Simulation summary

FeAlO4 [I41md] was studied in PET-OMat-S (machine-learned potential) (remark: not the ground state), where its elastic constant C44 equals 82.23 GPa, its Poisson's ratio (Hill average) equals 0.329, its longitudinal speed of sound in a polycrystal equals 7.183 km/s, its transverse speed of sound in a polycrystal equals 3.630 km/s and its elastic Debye temperature equals 567.0 K. Within r2SCAN, tetragonal CsAuO (cesium gold oxide) [I4/mmm] is found to have an elastic constant C44 of 5.90 GPa, a Poisson's ratio (Hill average) of 0.330, a longitudinal speed of sound in a polycrystal of 2.395 km/s, a transverse speed of sound in a polycrystal of 1.208 km/s and an elastic Debye temperature of 134.3 K. YScPd2 [Fm-3m] was studied in PBEsol, where its elastic constant C44 equals 28.37 GPa, its Poisson's ratio (Hill average) equals 0.374, its longitudinal speed of sound in a polycrystal equals 4.469 km/s, its transverse speed of sound in a polycrystal equals 2.007 km/s and its elastic Debye temperature equals 251.9 K. Within PET-OMAD-S (machine-learned potential), tetragonal YSc2InC (yttrium scandium indium carbide) [P4/mmm] is found to have an elastic constant C44 of 66.67 GPa, a Poisson's ratio (Hill average) of 0.178, a longitudinal speed of sound in a polycrystal of 6.132 km/s, a transverse speed of sound in a polycrystal of 3.839 km/s and an elastic Debye temperature of 464.7 K. Within MACE-MPA-0 (machine-learned potential), rhombohedral MgAlInSnO6 [R3] is found to have an elastic constant C44 of 72.21 GPa, a highest zone-centre vibration of the computed cell of 646.0 cm⁻¹, an energy of mixing from MgIn2SnO6 and MgAl2SnO6 in the R3 structure of 8.593 meV/atom, a Poisson's ratio (Hill average) of 0.292, a longitudinal speed of sound in a polycrystal of 7.027 km/s and a transverse speed of sound in a polycrystal of 3.808 km/s. Within PET-MAD-S 1.6 (machine-learned potential), tetragonal intermetallic Ca3Pd2Au [P4/mmm] is found to have an elastic constant C44 of 24.34 GPa, a Poisson's ratio (Hill average) of 0.318, a longitudinal speed of sound in a polycrystal of 3.708 km/s, a transverse speed of sound in a polycrystal of 1.914 km/s and an elastic Debye temperature of 227.1 K. Within PET-MAD-S 1.6 (machine-learned potential), rhombohedral Ti2Se3 (titanium selenide) [R-3] is found to have an elastic constant C44 of 58.66 GPa and a Poisson's ratio (Hill average) of 0.210. CaLa2O2 [I4/mmm] was studied in MACE-MPA-0 (machine-learned potential) (remark: doubtful: it relaxed to a cell whose proportions differ from the given one's by over 8%), where its elastic constant C44 equals 8.99 GPa, its Poisson's ratio (Hill average) equals 0.295, its longitudinal speed of sound in a polycrystal equals 3.880 km/s, its transverse speed of sound in a polycrystal equals 2.091 km/s and its elastic Debye temperature equals 226.5 K. Within PET-OMAD-S (machine-learned potential), trigonal ordered Ta1.5Nb2.5C3Si [P3m1] is found to have an elastic constant C44 of 182.3 GPa and a Poisson's ratio (Hill average) of 0.273. Within SevenNet-l3i5 (machine-learned potential), tetragonal intermetallic Ta5W4Zn [P4/mmm] is found to have an elastic constant C44 of 76.68 GPa, a Poisson's ratio (Hill average) of 0.385, a longitudinal speed of sound in a polycrystal of 4.301 km/s, a transverse speed of sound in a polycrystal of 1.863 km/s and an elastic Debye temperature of 244.1 K. Within EAM (force field), rhombohedral intermetallic Co3PtCu3 [R3m] is found to have an elastic constant C44 of 46.58 GPa, a Poisson's ratio (Hill average) of 0.341, a longitudinal speed of sound in a polycrystal of 4.394 km/s, a transverse speed of sound in a polycrystal of 2.157 km/s and an elastic Debye temperature of 315.7 K. Within SevenNet-0 (machine-learned potential), tetragonal intermetallic Fe7Co5Pd2 [P4/mmm] is found to have an elastic constant C44 of 73.09 GPa and a Poisson's ratio (Hill average) of 0.347. Within PET-MAD-S 1.6 (machine-learned potential), rhombohedral Mo3PtSeS3Te4 [R3m] is found to have an elastic constant C44 of 28.73 GPa, a highest zone-centre vibration of the computed cell of 415.4 cm⁻¹, an energy of mixing from Mo3PtS4Te4 and Mo3PtSe4Te4 in the R3m structure of 8.273 meV/atom, a Poisson's ratio (Hill average) of 0.290, a longitudinal speed of sound in a polycrystal of 3.838 km/s and a transverse speed of sound in a polycrystal of 2.089 km/s. Within PBEsol, HfPdCuIn [F-43m] is found to have an elastic constant C44 of 79.20 GPa and a Poisson's ratio (Hill average) of 0.371. tetragonal intermetallic Ta2RuPdSn2 [I-42d] was studied in MACE-MPA-0 (machine-learned potential), where its elastic constant C44 equals 51.49 GPa, its highest zone-centre vibration of the computed cell equals 225.8 cm⁻¹, its Poisson's ratio (Hill average) equals 0.372, its longitudinal speed of sound in a polycrystal equals 4.668 km/s, its transverse speed of sound in a polycrystal equals 2.107 km/s and its elastic Debye temperature equals 261.0 K. Within SevenNet-l3i5 (machine-learned potential), tetragonal GdNi4As2 (gadolinium nickel arsenide) [P42/mnm] is found to have an elastic constant C44 of 57.55 GPa, a Poisson's ratio (Hill average) of 0.348, a longitudinal speed of sound in a polycrystal of 4.838 km/s, a transverse speed of sound in a polycrystal of 2.337 km/s and an elastic Debye temperature of 322.6 K.